Calculations on a Sb dopant on a Te site (site 5 of 5) in Be₃SeTe₅Zn₃ (P3m1, trigonal) (on 1 of 15 sublattice sites) with DFT (r2SCAN) yield a ΔE_sub of 1.44 eV.

With PET-OMat-S (machine-learned potential), we obtain for Cu substituting for Li in Li3SrTa4O12 (Im-3) (1 in 6) a ΔE_sub of 3.54 eV.

Calculations on Mn substituting for Cr in Ba3Cr2O8 (R-3m) (1 in 4) with vdW-DF2 (remark: doubtful: it includes the strain energy of another functional's geometry) yield a ΔE_sub of 1.09 eV.

With r2SCAN+D3(BJ), we obtain for a Lu dopant on a Sn site in 1T-tin(IV) selenide (P3̄m1, trigonal) (on 1 of 9 sublattice sites) a ΔE_sub of -2.71 eV.